First-principles data

We ran transition-state theory with Eckart tunneling on PBE0-D3(BJ)//ωB97X-D3(BJ) on the gas-phase reaction MoOF4 + SiF(OH)(OSiH3)2 → Mo(OSiF(OSiH3)2)(OH)F4 (second reactant: a molecular model of a silanol beside a fluoride; surface modeled: silica) (remark: not checked against measurements) and found that its log₁₀[k∞(100 °C)/(cm³ molec⁻¹ s⁻¹)] is -27.8, its log₁₀[k∞(200 °C)/(cm³ molec⁻¹ s⁻¹)] is -25.6, its log₁₀[k∞(300 °C)/(cm³ molec⁻¹ s⁻¹)] is -24.0 and its log₁₀[k∞(400 °C)/(cm³ molec⁻¹ s⁻¹)] is -22.9.
We ran rev-vdW-DF2 on surface-bound CHCHCCHCH on (210)-oriented HfSi (silicon termination, axial lengths b < c < a) and found that its minimum bond length from adsorbed-species carbon to surface hafnium is 2.18 Å, its minimum bond length from adsorbed-species carbon to surface silicon is 1.90 Å, its longest C-H bond length in the adsorbate is 1.13 Å and its longest C–C bond in the adsorbed species is 1.43 Å.